First-principles data

When an H on metal at an O vacancy holding one H (charge -1; with two electrons trapped on metals) in non-crystalline InGaZnO4 formed by cooling at 3 kelvin per picosecond is calculated with LAK on r2SCAN geometries (remark: such values missed their lab check, which had only other elements; a learned potential made the glass; some sites may ionize in a larger cell; some sites include a lasting rearrangement of the glass; most sites are probably less stable than at charge +1), the unsigned quadrupolar coupling C_Q of the ²H nucleus, average of 29 sites is 0.064 MHz, the smallest absolute ²H quadrupole coupling constant C_Q among 29 sites is 0.031 MHz, the highest absolute value of C_Q(²H) across 29 sites is 0.104 MHz, the 1σ width of the distribution of ²H quadrupolar coupling (C_Q) magnitudes over 29 sites is 0.018 MHz, the size of the quadrupole coupling C_Q of ²H, mean over the 4 sites where it's bonded to 1 Ga is 0.088 MHz and the mean magnitude of the nuclear quadrupole coupling constant C_Q of ²H over the 5 sites bonded to 1 Ga and 1 Zn is 0.079 MHz.